Computed values

formula & symmetry & system & method & remark & result \\
\hline
K2SrTeI2 (010) & Ibam & against: InP & band alignment (HSE06, as a correction to r2SCAN+rVV10) & from the mean of two faces 0.4 eV apart & barrier for electrons from InP by HSE06 at the most stable face 2.87 eV; barrier for holes from InP by HSE06 at the most stable face -0.74 eV; limiting barrier from InP by HSE06 -0.74 eV \\
LiBaTeF (102) & P4/nmm & against: InP & band alignment (HSE06, as a correction to r2SCAN+rVV10) & - & barrier for electrons from InP by HSE06 at the most stable face 2.77 eV; barrier for holes from InP by HSE06 at the most stable face -0.81 eV; limiting barrier from InP by HSE06 -0.81 eV \\
Cs2AgScF6 (110) & Fm-3m & against: InP & band alignment (HSE06, as a correction to r2SCAN+rVV10) & about 1.6 eV more on a face of like energy & barrier for electrons from InP by HSE06 at the most stable face 2.49 eV \\
antifluorite Li2Te (111) & - & against: InP & band alignment (HSE06, as a correction to r2SCAN+rVV10) & - & barrier for electrons from InP by HSE06 at the most stable face 2.49 eV; barrier for holes from InP by HSE06 at the most stable face -0.73 eV; limiting barrier from InP by HSE06 -0.73 eV \\
KLi2NbS4 (101) & I-42m & against: InP & band alignment (HSE06, as a correction to r2SCAN+rVV10) & about 1.5 eV less on a face of like energy & barrier for electrons from InP by HSE06 at the most stable face 1.55 eV \\
ferroelectric LiTaO3 (11-20) & - & against: InP & band alignment (HSE06, as a correction to r2SCAN+rVV10) & a learned potential puts a cut that couldn't be used 0.36 J/m² lower & barrier for electrons from InP by HSE06 at the most stable face 0.52 eV; barrier for holes from InP by HSE06 at the most stable face 3.47 eV; limiting barrier from InP by HSE06 0.52 eV \\
Mg3Te2Se (010) & Cc & against: InP & band alignment (HSE06, as a correction to r2SCAN+rVV10) & - & barrier for electrons from InP by HSE06 at the most stable face 0.94 eV; barrier for holes from InP by HSE06 at the most stable face 0.84 eV; limiting barrier from InP by HSE06 0.84 eV \\